First-principles data

crystal & space group & system & method & WF [eV] \\
\hline
MnCoAl5 & Cmcm & (100) surface & r2SCAN & 4.08 \\
(10$\bar{1}$0)-oriented Zr$_{3}$AsTe$_{3}$ surface & #176 & - & r2SCAN & 4.95 \\
Hf2PSe2 & R-3m & (0001) surface & r2SCAN+rVV10 & 5.26 \\
(131)-oriented La$_{3}$N$_{2}$ surface & #12 & - & r2SCAN+rVV10 & 2.59 \\